DFT results

formula & symmetry & system & method & remark & result \\
\hline
diamond(111) with H covering the rest of the surface & - & reaction BH2* → BH* + H* (decomposition of an adsorbed fragment; the group's H moves to a surface C atom that is two bonds from its site) at two neighbouring top atoms (C-BH2 and bare C), computational cell spanning 0.88 nm^2 & HSE06-D3(BJ)//r2SCAN+rVV10 & r2SCAN+rVV10 missed its lab check on barriers & activation energy Ea 1.00 eV; reverse barrier 0.93 eV \\
lone Re ad-atom on Ir(111) & - & - & transition-state theory on r2SCAN+rVV10 & this method missed its lab check on barriers & per-path rate constant for hopping in the lowest-barrier direction at 25 °C 77 s⁻¹; per-path rate constant for hopping in the lowest-barrier direction at 100 °C 12000 s⁻¹; per-path rate constant for hopping in the lowest-barrier direction at 250 °C 3.5e+06 s⁻¹; per-path rate constant for hopping in the lowest-barrier direction at 400 °C 8.2e+07 s⁻¹ \\
nitrogen on the oxygen site near the interface of a-Al2O3 on a-InGaZn4O7 & - & d = 2.3 Å from interface 1 into a-Al2O3, local coordination 4 × Al & HSE06 & one site in one model; a metastable level; includes a wider rearrangement of the stack; not converged with the cell's size; its depth differs with its charge; this method missed its lab check & thermodynamic transition level ε(+2/+1) relative to the valence band maximum of amorphous Al2O3 1.53 eV; (+2/+1) charge transition level below the CBM of amorphous Al2O3 3.91 eV \\
Pt2Si (platinum silicide) & I4/mmm & (010)[100] shear loading, all other σij = 0 & RPBE & - & true shear stress at a shear strain of 1.4% 2.11 GPa; true shear stress at a shear strain of 2.4% 3.71 GPa; true shear stress at a shear strain of 3% 4.50 GPa; true shear stress at a shear strain of 3.5% 5.22 GPa; true shear stress at a shear strain of 3.9% 5.64 GPa \\
the aqueous cleavage of the Ga-P bond of Ga(OH)2(H2O)-PH2 (a cluster model of GaP) by H3PO4 & - & 1 further explicit water, etchant at 1 mol/L, a path on which the metal first binds the new group & ωB97M-V/C-PCM//B3LYP-D4 & this method missed its lab check; includes the metal's uptake of water; the metal may hold too few waters & Gibbs free energy of association of the separated reactants into the reactant complex at 25 °C -32.9 kJ/mol; Gibbs free energy of the first transition state (Ga-O bond formation) relative to the separated reactants at 25 °C 8.9 kJ/mol; ΔG(INT1) at 25 °C relative to separated reactants (scissile bond intact, incoming non-water ligand coordinated to the metal) -41.7 kJ/mol; G_rel of the 2nd TS (2 H transfers, T = 25 °C, zero at isolated reactants) 17.9 kJ/mol; ΔG of the second intermediate vs. separated reactants (bond intact, new ligand other than H2O on the metal, 25 °C) -22.6 kJ/mol; product-complex free energy at 25 °C, referenced to the free reactants -44.3 kJ/mol \\
fluorinated monoclinic HfO2(-111) (restructured, F-bearing) after a surface uptake of 0.8 HF nm⁻² & - & in-plane supercell area: 1.31 nm2 & r2SCAN+rVV10 & a rebuilt layer, which a real surface needn't reach & VBM of the upper half of the slab vs. vacuum -9.51 eV; conduction band minimum of the slab's upper half relative to vacuum -3.98 eV \\
Si0.5Ge0.5(100)(2×1) surface with one chlorine atom bonded to each end of every dimer & - & surface Si atom (bonded to Cl, 2 Si and Ge; 3.4 Å below the adsorbate-free surface's top heavy atom) beside intact adsorbed RuO4, surface coverage 0.82 nm⁻² & r2SCAN+rVV10 & one random arrangement of the alloy; at best metastable, as a reacted form is lower; a bond of the surface opens & length of the Si–Cl bond 2.11 Å; shortest Si-Si bond distance 2.34 Å; maximum Si–Si bond length 2.39 Å; length of the Si–Ge bond 2.40 Å \\
the reaction Ru(acac)2(CO)2* → Ru(acac)2(CO)* + CO* on Ru(10-15) precovered with 5.9 CO per nm² & - & 1.69 nm² cell, acac: acetylacetonate & harmonic transition-state theory on rev-vdW-DF2 & this method missed its lab check on clean surfaces' barriers; may be too fast, as any rise to the separated fragments isn't counted & 200 °C forward rate constant, log10(k/s⁻¹) 12.3; 300 °C forward rate constant, log10(k/s⁻¹) 12.4; 400 °C forward rate constant, log10(k/s⁻¹) 12.4 \\